DFT results

Compound & Symmetry & System & Method & Remark & Result \\
\hline
Sn3SiO8 & P3 & - & HSE06 & - & ρ 3.236 g/cm3; average nearest-neighbour interatomic distance 1.790 angstrom; a 5.550 angstrom; c 9.852 angstrom; mean interatomic distance between silicon and its 4 nearest neighbouring atoms 1.618 angstrom; mean interatomic distance between tin and its 4 nearest neighbouring atoms 1.921 angstrom \\
CsLiTeCl6 & P312 & - & PBEsol & - & lowest optical phonon frequency at Γ (imaginary shown as negative) 39.03 1/cm; mean clamped-ion dielectric constant 3.087; directionally averaged long-wavelength refractive index 1.757; birefringence Δn (ne − no) -0.129 \\
Mg2Zn3Se4Te & Imm2 & at 4 GPa & SevenNet-0 (machine-learned potential) & - & average volume per atom 24 Å³/atom \\
TiAuGa2 & P4/mmm & - & PBEsol & - & incompressibility 134 GPa \\
TiNb5W2Al4 & I4mm & - & PBEsol & - & average volume per atom 16 Å³/atom \\
Ni3Au2Bi & P-6m2 & - & PBEsol & - & enthalpy of formation 0.1 eV atom⁻¹ \\
Ti2MoCu & Fm-3m & - & PBEsol & - & ρ(300 K) 17 μΩ·cm \\
Mn6Bi3Se2S & C2/m & - & SevenNet-l3i5 (machine-learned potential) & not the ground state & Hill shear modulus 20.77 GPa; VRH Young's modulus 54.09 GPa; frequency of the highest optical mode at Γ in the computed cell 215.7 1/cm; ΔH_mix relative to Mn2BiS (R-3m) and Mn2BiSe (R-3m) 13.43 meV atom⁻¹; Poisson's ratio (Voigt–Reuss–Hill average) 0.302; polycrystalline P-wave velocity 3.063 km/s \\